Calculated properties

crystal	symmetry	method	remark	reciprocal of the direction-averaged inverse hole effective mass [m0]
rhombohedral SrRb2Se2O8	R-3m	DFT (PBEsol)	doubtful	4.329